First-principles data

amorphous multicomponent oxide with In, Ga and Zn cations in a mole ratio of 3:1:1, O atom (neighbours Zn at 1.94 Å (which has 4 O), Zn at 1.95 Å (5 O), In at 2.08 Å (6 O), In at 2.45 Å (6 O)), quenched structure 6, no defects, broadening of 1 eV, energy axis shifted so the ZnO peak matches experiment by r2SCAN with a full core hole (remark: not checked against measurements; a learned potential made the glass) => absolute height of the 1st of 5 peaks in the oxygen K-edge absorption spectrum 0.85 Mb, O K-edge XAS peak cross-section (peak 2 of 5) 0.78 Mb, O K-edge XANES peak cross-section (peak 3 of 5) 0.72 Mb, oxygen K-edge X-ray absorption cross section at peak 4 of 5 0.64 Mb, oxygen K-edge X-ray absorption cross section at peak 5 of 5 0.32 Mb
dried amorphous SiO<sub>2</sub> surface with strained, exposed Si and a free OH density of 1.4 nm⁻², C atom (bonded to 3 H and C; one of 4 alike) of intact adsorbed Zr(NEtMe)4, adsorbate coverage of 0.69 per nm² by r2SCAN+rVV10 (remark: one small patch, and a learned potential made the glass; the surface is metastable, as it has a lower form; at best metastable, as a reacted form is lower) => bonded C–H distance 1.09 angstrom, length of the C–C bond 1.51 angstrom, Δz above the uppermost heavy atom of the adsorbate-free surface 0.7 angstrom